Simulation summary

extra F atom at the dangling bond of a Si atom bound to three C atoms in the vicinity of the SiO2/4H-SiC(1-100) interface, Δz = 0.4 Å into 4H-SiC from interface 2 | HSE (remark: one site in one model; shallow levels aren't counted; a lower structure may be missing) | stable net charge throughout the forbidden gap of the 4H polytype of SiC: 0.00 e